First-principles data

AlCo2Mo (P4/mmm, #123), (110)-oriented surface, 3.8 Å film | LDA (remark: doubtful: it includes the strain energy of another functional's geometry) | surface energy γ: 3.01 J/m²
Tl3Cs2Cl5 (C2/m, #12), (100)-oriented surface, 20.0 Å film | OFR2 (remark: doubtful: it includes the strain energy of another functional's geometry) | surface energy γ: 0.21 J/m²
Pt2RhMg3 (P-3m1, #164), (10-10)-oriented surface, 11.4 Å film | PBEsol | surface energy γ: 1.91 J/m²
GaAg3Sr (I4mm, #107), (100)-oriented surface, 4.7 Å film | HSE06 (remark: doubtful: it includes the strain energy of another functional's geometry) | surface energy γ: 0.68 J/m²
LuLi2KSb2 (P-3m1, #164), (11-20)-oriented surface, 4.6 Å film | r2SCAN | surface energy γ: 0.54 J/m²
ZnZr2N (Cmcm, #63), (001)-oriented surface, 4.4 Å film | r2SCAN | surface energy γ: 1.67 J/m²
TbNi2P2 (I4/mmm), (100) surface, 3.8 Å film | PBEsol | surface energy γ: 1.74 J/m²
Cu2CaAs2 (P-3m1, #164), (11-20)-oriented surface, 4.0 Å film | PBEsol | surface energy γ: 0.72 J/m²
InAuHf (Cmcm, #63), (001)-oriented surface, 5.1 Å film | r2SCAN+SOC (remark: doubtful: it includes the strain energy of another functional's geometry) | surface energy γ: 1.43 J/m²
Ga2In3P5 (C2, #5), (100)-oriented surface, 13.5 Å film | LDA (remark: doubtful: it includes the strain energy of another functional's geometry) | surface energy γ: 1.24 J/m²
Ir4Mg (I4/m, #87), (110)-oriented surface, 12.9 Å film | r2SCAN | surface energy γ: 3.18 J/m²
CuCo4Se8 (F-43m, #216), (001)-oriented surface, 4.9 Å film | PBEsol | surface energy γ: 0.39 J/m²
Y4LaP5 (Immm, #71), (010)-oriented surface, 11.4 Å film | PBEsol | surface energy γ: 0.78 J/m²
CaRuCuSi2 (I-4m2), (100) surface, 8.0 Å film | PBEsol | surface energy γ: 1.61 J/m²
Zn8Cu (I4/mmm, #139), (110)-oriented surface, 11.4 Å film | HSE12s (remark: doubtful: it includes the strain energy of another functional's geometry) | surface energy γ: 0.94 J/m²
Sn6Cu4AuCo (C2/m, #12), (100)-oriented surface, 18.7 Å film | SevenNet-0 (machine-learned potential) | surface energy γ: 0.76 J/m²
UNa4O5 (I4/m, #87), (001)-oriented surface, 4.6 Å film | PBEsol+U (remark: doubtful: it includes the strain energy of another functional's geometry) | surface energy γ: 0.55 J/m²
InScS2 (P6_3/mmc, #194), (11-20)-oriented surface, 9.2 Å film | HSE06 | surface energy γ: 0.57 J/m²
Sn2PdCo (P-3m1, #164), (10-10)-oriented surface, 3.4 Å film | BLYP (remark: doubtful: it includes the strain energy of another functional's geometry) | surface energy γ: 0.71 J/m²
AcHO2 (P2_1/m, #11), (100)-oriented surface, 13.0 Å film | HSEsol (remark: doubtful: it includes the strain energy of another functional's geometry) | surface energy γ: 0.54 J/m²
NbZrNO3 (P2_1, #4), (100)-oriented surface, 10.0 Å film | HSE06 | surface energy γ: 1.24 J/m²
CdHgS2 (P-4m2), (100) surface, 6.2 Å film | HISS (remark: doubtful: it includes the strain energy of another functional's geometry) | surface energy γ: 0.38 J/m²
CdMgSSe (Cm, #8), (010)-oriented surface, 4.2 Å film | PBEsol | surface energy γ: 0.38 J/m²
CoTa2 (I4/mcm, #140), (100)-oriented surface, 9.1 Å film | HSE06 (remark: doubtful: it includes the strain energy of another functional's geometry) | surface energy γ: 3.18 J/m²
Ta2Zr4C5 (C2/m, #12), (010)-oriented surface, 9.7 Å film | BLYP (remark: doubtful: it includes the strain energy of another functional's geometry) | surface energy γ: 3.14 J/m²
Ga3N2P (Imm2, #44), (100)-oriented surface, 8.5 Å film | r2SCAN+D3(BJ) | surface energy γ: 1.29 J/m²
Nb2TaGe2 (P4/mbm, #127), (101)-oriented surface, 9.4 Å film | PBEsol | surface energy γ: 2.32 J/m²
GaIn4As5 (I-4, #82), (100)-oriented surface, 14.2 Å film | HISS (remark: doubtful: it includes the strain energy of another functional's geometry) | surface energy γ: 1.00 J/m²
Ni5Pd (P-62m, #189), (10-10)-oriented surface, 7.5 Å film | HSE06 (remark: doubtful: it includes the strain energy of another functional's geometry) | surface energy γ: 1.60 J/m²
chromium tetraphosphide (C2/c, #15), (001)-oriented surface, 7.9 Å film | HSE06 (remark: doubtful: it includes the strain energy of another functional's geometry) | surface energy γ: 0.50 J/m²
AlAg6 (R-3, #148), (11-20)-oriented surface, 7.6 Å film | r2SCAN+SOC (remark: doubtful: it includes the strain energy of another functional's geometry) | surface energy γ: 1.09 J/m²
Ga2Au2CaSr (P-3m1, #164), (11-20)-oriented surface, 4.6 Å film | PET-MAD-S 1.6 (machine-learned potential) | surface energy γ: 0.87 J/m²